DFT results

[LAK with a full core hole on r2SCAN geometries] low-density amorphous InGaZnO4 (4.75 g/cm³), O atom (neighbours Ga at 1.84 Å (which has 4 O), Zn at 1.98 Å (4 O), In at 2.11 Å (5 O); 3.14 Å from the defect) at an O vacancy (charge +2; the missing O was bonded to 2 In and 1 Ga; nearest metals In at 2.2 Å, Ga at 2.3 Å, Zn at 2.8 Å and In at 3.3 Å) (remark: such values missed their lab check; a learned potential made the glass; includes a lasting rearrangement of the glass): O K-edge onset energy relative to that of the same atom in the defect-free cell = 0.06 eV, O K-edge XAS spectral centroid relative to that of the same atom in the absence of the defect = -0.37 eV
[r2SCAN with half a core hole] amorphous In-Zn oxide (In:Zn = 1:3), O atom (neighbours Zn at 1.89 Å (which has 4 O), Zn at 1.98 Å (5 O), In at 2.13 Å (6 O), In at 2.22 Å (4 O); 3.19 Å from the defect) at an O vacancy (charge 0; the missing O was bonded to 2 In and 2 Zn; nearest metals Zn at 1.5 Å, In at 1.9 Å, In at 2.4 Å, Zn at 2.6 Å and Zn at 3.0 Å) (remark: such values missed their lab check; a learned potential made the glass; it may ionize in a larger cell; includes a lasting rearrangement of the glass): O K-edge onset energy relative to that of the same atom in the defect-free cell = -0.43 eV, O K-edge XAS spectral centroid relative to that of the same atom in the absence of the defect = 0.00 eV